Simulation summary

Compound	Symmetry	System	Functional	Remark	Result
HgPbSSe	P4/mmm, no. 123	-	PET-OMat-S (machine-learned potential)	-	bulk modulus 49 GPa
Hf4CP4	I4/mmm, no. 139	-	PET-OMat-S (machine-learned potential)	-	formation energy -0.56 eV per atom
Ti2SnHfO8	P2, no. 3	-	r²SCAN	-	volume 12.6 Å³ per atom
MoTe2	-	sheet, -1% biaxial strain in its plane	CHGNet 0.3.0 (machine-learned potential)	without LO-TO splitting	highest zone-center phonon frequency 252 cm⁻¹
TiZrSiGe	Pmmm, no. 47	-	GGA-PBE	-	volume 17.2 Å³ per atom
Sc2CO	R-3m	-	WC	-	density of states within about 0.2 eV of the Fermi level 0.079 states/eV per atom
Sr3AsSb	Pm-3m, no. 221	pressure: 0.5 GPa	PBEsol+D3(BJ)	doubtful: the gap is so narrow that the bands may be inverted	mean electron effective mass 0.03 electron masses
In4P3As	R3m	-1% biaxial strain in the (0001) plane	PBE+D3(BJ)	-	volume 26.2 Å³ per atom